PBE+D3(BJ) gives rhombohedral NbSSe in R3m, No. 160 (remark: doubtful) a N(E) within ~0.4 eV of E$_F$ of 0.693 states/eV per atom. r²SCAN+SOC predicts that monoclinic Ta$_3$V in P2/m, No. 10 (-0.8% biaxial epitaxial strain on (001), i.e. {211} referred to the cubic parent cell) has a N(E) within ~0.4 eV of E$_F$ of 1.332 states/eV per atom. WC predicts that bcc tantalum metal has a N(E) within ~0.4 eV of E$_F$ of 1.271 states/eV per atom. PBEsol gives orthorhombic Ti$_2$Zn$_3$Rh$_3$ in Fmmm, No. 69 a N(E) within ~0.4 eV of E$_F$ of 0.561 states/eV per atom. WC predicts that rhombohedral IrCo$_6$ in R-3, No. 148 has a N(E) within ~0.4 eV of E$_F$ of 1.434 states/eV per atom, a spin polarization ratio near the Fermi energy of -25.10 % and a maximum site-projected spin moment of 1.520 Bohr magnetons. WC gives a Si dopant on a P site (SiP) in a sheet of Fe$_2$PCl (with 11.1% silicon) a N(E) within ~0.4 eV of E$_F$ of 0.726 states/eV per atom and a spin polarization ratio near the Fermi energy of -15.09 %. PBEsol predicts that a neutral O_i center in tetragonal MoO6Sr2Ti in No. 87 (30-atom supercell) (remark: doubtful: the average over energy may be far from the value at the Fermi level itself, and can even change the other way) has a N(E) within ~0.4 eV of E$_F$ of 0.276 states/eV per atom. r²SCAN+rVV10 gives Mn substituting for Ti (site 1 of 3) in WTi3Si4 in Pmm2 (1 in 12) a N(E) within ~0.4 eV of E$_F$ of 0.518 states/eV per atom. SCAN gives orthorhombic GaAl$_2$NAs$_2$ in Imm2, No. 44 a N(E) within ~0.4 eV of E$_F$ of 0.025 states/eV per atom. TPSS gives a Sb dopant on a Bi site (SbBi) in cubic Ba$_4$Bi$_3$ in I-43d, No. 220 (1 out of 12) (remark: doubtful) a N(E) within ~0.4 eV of E$_F$ of 0.624 states/eV per atom. r2SCAN predicts that a W dopant on a Mo site (WMo) (site 3 of 4) in monoclinic Mo$_4$Se$_3$Te$_5$ in Pm, No. 6 (1 out of 8) has a N(E) within ~0.4 eV of E$_F$ of 0.305 states/eV per atom. PBE+D3(BJ) predicts that a Bi dopant on a Hf site (BiHf) (site 2 of 2) in monoclinic Hf$_4$TiSe$_{10}$ in C2/m, No. 12 (with 12.5% bismuth) (remark: doubtful) has a N(E) within ~0.4 eV of E$_F$ of 0.170 states/eV per atom. PBE predicts that a Ga dopant on a Si site (GaSi) (site 4 of 4) in trigonal SnSi$_4$C$_3$Ge$_2$ in P3m1, No. 156 (with 25% gallium) has a N(E) within ~0.4 eV of E$_F$ of 0.140 states/eV per atom. RPBE gives cubic PbSn in F-43m, No. 216 a N(E) within ~0.4 eV of E$_F$ of 0.228 states/eV per atom. LDA gives neutral N on the Zn site (NZn) in rhombohedral Mg$_3$ZnN in R-3m, No. 166 (supercell size: 40 atoms) (remark: doubtful) a N(E) within ~0.4 eV of E$_F$ of 0.301 states/eV per atom. r2SCAN gives an atomically thin sheet of Ta$_3$CrTe$_4$Se$_4$ (remark: not the ground state) a N(E) within ~0.4 eV of E$_F$ of 0.394 states/eV per atom, a spin polarization ratio near the Fermi energy of 11.91 % and a maximum site-projected spin moment of 2.632 Bohr magnetons. PBEsol predicts that a Zn dopant on an Al site (ZnAl) (site 1 of 6) in orthorhombic Ta$_2$NbWAl$_{12}$ in Pmmm, No. 47 (1 out of 24) has a N(E) within ~0.4 eV of E$_F$ of 0.190 states/eV per atom. rev-vdW-DF2 gives monoclinic Pt$_3$TeS$_3$Se$_2$ in Cm, No. 8 (remark: doubtful) a N(E) within ~0.4 eV of E$_F$ of 0.240 states/eV per atom. PBEsol gives tetragonal TiZrCN in P4mm, No. 99 a N(E) within ~0.4 eV of E$_F$ of 0.249 states/eV per atom. r²SCAN+D3(BJ) predicts that a Lu dopant on a Hf site (LuHf) in 1T-hafnium(IV) telluride in P-3m1, No. 164 (with 25% lutetium) has a N(E) within ~0.4 eV of E$_F$ of 0.227 states/eV per atom. r2SCAN gives monoclinic Zr$_2$CoNiSi$_4$ in Pm, No. 6 a N(E) within ~0.4 eV of E$_F$ of 0.359 states/eV per atom. rev-vdW-DF2 gives neutral Ta on the Ti site (TaTi) in hexagonal TiTaAlC in P6$_3$mc, No. 186 (supercell size: 32 atoms) a N(E) within ~0.4 eV of E$_F$ of 0.340 states/eV per atom. LDA gives a Sb dopant on a Si site (SbSi) (site 4 of 8) in orthorhombic ZrTi$_2$TaSi$_8$ in Pmm2, No. 25 (with 3.12% antimony) a N(E) within ~0.4 eV of E$_F$ of 0.389 states/eV per atom. revPBE+D3(BJ) predicts that a neutral As vacancy (VAs) in NiAs-type aluminium arsenide in P6$_3$/mmc, No. 194 (supercell size: 72 atoms) (remark: doubtful) has a N(E) within ~0.4 eV of E$_F$ of 0.172 states/eV per atom. PBEsol predicts that a neutral Ti vacancy (VTi) in orthorhombic ZrTiN$_2$ in Pmmn, No. 59 (supercell size: 32 atoms) has a N(E) within ~0.4 eV of E$_F$ of 0.373 states/eV per atom. r²SCAN+D3(BJ) predicts that Br substituting for S (site 1 of 3) in NbMoS3Se in P3m1 (1 in 12) (remark: doubtful: the cells may differ in a second way, such as a distortion that only some of them made, so their differences needn't come from the stated change) has a N(E) within ~0.4 eV of E$_F$ of 0.444 states/eV per atom. PBE gives a 2D form of ordered Hf3TaTe0.5S0.5Se7 (remark: doubtful) a N(E) within ~0.4 eV of E$_F$ of 0.311 states/eV per atom. PBEsol predicts that neutral interstitial Cu ($\mathrm{Cu_{i}}$) in trigonal In$_2$GaSb$_3$ in P3m1, No. 156 (supercell size: 24 atoms) has a N(E) within ~0.4 eV of E$_F$ of 0.115 states/eV per atom. PBE predicts that A15 V$_3$Al (remark: doubtful) has a N(E) within ~0.4 eV of E$_F$ of 1.467 states/eV per atom and a spin polarization ratio near the Fermi energy of -4.38 %. LAK predicts that rhombohedral Co$_3$PdSi$_4$ in R3, No. 146 (remark: doubtful: the average over energy may be far from the value at the Fermi level itself, and can even change the other way) has a N(E) within ~0.4 eV of E$_F$ of 0.355 states/eV per atom. revTPSS gives YB6 in Pm-3m (remark: doubtful) a N(E) within ~0.4 eV of E$_F$ of 0.123 states/eV per atom. PBEsol predicts that a N dopant on an O site (NO) (site 5 of 5) in monoclinic HfWO$_5$ in Pm, No. 6 (1 out of 20) (remark: doubtful) has a N(E) within ~0.4 eV of E$_F$ of 0.172 states/eV per atom.